When PtAu₂Se₄ [P2/m, no. 10] is calculated with r2SCAN+D4, the formation enthalpy is -0.2 eV atom⁻¹. When Ta₆Nb₃Hg₃N₄ [P3̄1m, no. 162] is calculated with DFT-PBEsol, the formation enthalpy is -0.8 eV atom⁻¹.